Computed values

Within r2SCAN, CaThIr<sub>2</sub>P<sub>2</sub> [P-3m1, no. 164] is found to have a V/N of 19.9 Å^3/atom.
Within HSE06+D3, Cu<sub>9</sub>Ga<sub>13</sub>S<sub>24</sub> [P-4, no. 81] is found to have a V/N of 18.7 Å^3/atom.
Pb<sub>3</sub>SnS<sub>4</sub> [Pm, no. 6] was studied in r2SCAN+rVV10, where its V/N equals 25.7 Å^3/atom.
HfMn2B4 [Immm] was studied in r2SCAN, where its V/N equals 9.2 Å^3/atom.
Within HSE06, copper aluminum ditelluride [P-4m2, no. 115] is found to have a V/N of 27.6 Å^3/atom.
Ba<sub>2</sub>LaInN [Cmcm, no. 63] was studied in r2SCAN, where its V/N equals 33.7 Å^3/atom.
Ti<sub>2</sub>CN [Fd-3m, no. 227] was studied in r2SCAN, where its V/N equals 9.8 Å^3/atom.
KCO2(NO3) [Pm] was studied in r2SCAN, where its V/N equals 16.9 Å^3/atom.